crystal  space group  system  method  photodiode electron mobility μn [cm2/V·s]  hole mobility in the photodiode [cm2/V·s]
Lu3InO6  R-3  wavelength: 193, thickness: 1200, diameter: 40, bias: 3, gap: HSE06, bands: semilocal  AMSET (on r²SCAN's bands)  128.6  4.5
monoclinic zinc diarsenide  -  wavelength: 850, thickness: 600, diameter: 5, bias: 1.2, gap: G0W0, bands: hse06  AMSET (on HSE06's bands)  1060.5  318.4
RuTeSe  P213  wavelength: 670, thickness: 2500, diameter: 30, bias: 5, gap: HSE06, bands: semilocal  AMSET (on r²SCAN's bands)  420.5  34.8
CdSiO3 (cadmium metasilicate)  I41/a  wavelength: 248, thickness: 2000, diameter: 80, bias: 5, gap: HSE06, bands: semilocal  AMSET (on r²SCAN's bands)  70.1  4.7
ordered InAs0.6P0.4  C2  -  AMSET (on HSE06's bands)  5698.5  202.8
SrPb4Te5  I4/mmm  -  AMSET (on HSE06's bands)  455.8  149.7
CuBS2  Pca21  wavelength: 355, thickness: 2000, diameter: 80, bias: 5, gap: HSE06, bands: semilocal  AMSET (on r²SCAN's bands)  436.2  185.9
Y4O5S  P-3m1  wavelength: 266, thickness: 1000, diameter: 30, bias: 2, gap: HSE06, bands: semilocal  AMSET (on r²SCAN's bands)  36.9  15.4